## La2Co2O7 (I-4, no. 82)
r²SCAN+U results
nearest neighbours (Co–O): 1.79 Å
nearest neighbours (La–O): 2.25 Å

## La2CoNi3P4 (P-4m2)
r2SCAN meta-GGA results
nearest neighbours (Ni–P): 2.27 Å
nearest neighbours (Co–P): 2.36 Å
nearest neighbours (La–P): 3.08 Å